Compound  Symmetry  Case  Theory  Result
Mg2Ir2Sn  C2/c  -  r2SCAN meta-GGA  (ρλ)_max (worst transport axis) 116 ×10⁻¹⁶ Ω m²
Ni1 Tb1 Zn1  P-62m, #189  -  r2SCAN meta-GGA  V/N 17.6 Å³ per atom
Pt6GaAl  P4/mmm  -  r2SCAN meta-GGA  V/N 14.8 Å³ per atom
B1 Ni2 O6 V1  Pnma, #62  -  r2SCAN+U  splitting between the top valence band and the next same-spin band 0.00 eV
Bi1 Mn2 O6 Sr1  Cm, #8  -  HSE06 hybrid DFT  calculated band gap 0.00 eV
Ag1 In2 Zn1  R-3m, #166  -  r2SCAN meta-GGA  calculated band gap 0.00 eV
C15H17N3O3S  P-1, #2  -  r2SCAN+rVV10  effective mass of holes at 3° to the a-axis 0.73 m0; hole effective mass at 3° from the normal to the ac plane 5.2 m0
Ir1 Nb1 Pd1 Ta1  Pmmm, #47  193Ir Mössbauer parameters  r2SCAN meta-GGA  Ir IS vs. Ir metal 1.16 mm/s